1. Cs2SiTe4 (C2/m, no. 12): r2SCAN+rVV10 NN Si–Te separation 2.44 angstrom, NN Cs–Te separation 3.82 angstrom
2. V2MoB2 (P4/mbm, no. 127): r2SCAN zz component of the V electric-field-gradient tensor in its principal axis system -1.67 ×10²¹ V/m², asymmetry parameter of the electric field gradient at V 0.13, absolute value of the nuclear quadrupole coupling constant of vanadium 2.10 MHz, highest V NQR frequency 0.450 MHz, zz component of the Mo electric-field-gradient tensor in its principal axis system 1.92 ×10²¹ V/m², asymmetry parameter of the electric field gradient at Mo 0.00
3. TiV2Sn (P42/mmc, no. 131): r2SCAN worst-axis ρ0λ 35.8 ×10⁻¹⁶ Ω m²
4. CaMg2Zn3 (P63/mmc, no. 194): r2SCAN reflectance (λ = 450 nm) 77 %, reflectance (λ = 550 nm) 77 %, reflectance (λ = 633 nm) 78 %, reflectance (λ = 650 nm) 78 %
5. Ta4SiP (P4/mcc, no. 124): r2SCAN P–P nearest-neighbor distance 2.56 angstrom, Si–Si nearest-neighbor distance 2.56 angstrom, NN Ta–P separation 2.57 angstrom
6. KTlHgSe2 (Pccm): HSE06 theoretical band gap 2.21 eV
7. CaIn6 (P4/nbm): r2SCAN unscreened Drude plasma energy 4.13 eV, smallest principal Drude plasma energy ħω_p 3.54 eV, lowest plasmon energy 11.12 eV, localized surface plasmon resonance quality factor −ε1/ε2 at 633 nm 0.31, solar-weighted absorptance of an optically thick sample 30 %, visible light transmission (VLT) through a 10 nm film 12 %
8. Fe2AlSi (Pm-3m, no. 221): r2SCAN electronic density of states at the Fermi level N(EF) 0.65 per eV per atom
9. RaZn2P2 (I4/mmm): r2SCAN energy separation between the two highest valence bands 0.05 eV
10. Rb2AuTaTe4 (Fddd): r2SCAN+rVV10 average Bader volume of Rb 30.8 Å3, average Bader volume of Au 27.6 Å3, average Bader volume of Ta 18.0 Å3, average Bader volume of Te 47.2 Å3
11. Ta2FeRh9 (P4/mmm, no. 123): r2SCAN mean atomic volume 14.1 Å3/atom
12. NaCdCrCl6 (P-31c, no. 163): HSE06 theoretical smallest valence-to-conduction band separation at the same k-point 4.08 eV
13. ScRu2Al (Imm2, no. 44), 99Ru Mössbauer spectroscopy: r2SCAN average Mössbauer isomer shift (IS) referenced to ruthenium metal -0.21 mm/s
14. MgPt2Zn2 (C2/m, no. 12): r2SCAN Pt 5d contribution to N(EF) in states per eV per Pt atom 0.23, Zn 3d contribution to N(EF) in states per eV per Zn atom 0.008
15. Ba2AcIrO6 (C2/m, no. 12): r2SCAN occupation n_5d per Ir atom 6.2, normalized first moment of the occupied Ir 5d projected density of states about the VBM -4.57 eV, occupation n_2p per O atom 4.9, normalized first moment of the occupied O 2p projected density of states about the VBM -3.39 eV
16. MnTiTe4 (P-3m1, no. 164): r2SCAN+rVV10 (remark: metallic, and in good metals electrons carry most of the heat) Pugh's ductility index (B/G) 1.99, longitudinal sound velocity vL 2.86 km s⁻¹, transverse acoustic velocity 1.57 km s⁻¹, average speed of sound 1.75 km s⁻¹, characteristic Debye temperature Θ 173 K, minimum lattice thermal conductivity κ_min 0.37 W/m·K